Computed values

Q: What does r2SCAN+rVV10 give for a single P adatom on Mo(110)?
A: The shortest interatomic distance to Mo at the equilibrium adsorption site (lowest in energy) is 2.37 Å, the vertical distance above the outermost atom of the clean surface, at the minimum-energy site is 1.70 Å, the Bader charge at the preferred adsorption site is -0.83 e and the size of the adatom's Hirshfeld spin moment at its lowest-energy binding site is 0.00 Bohr magnetons.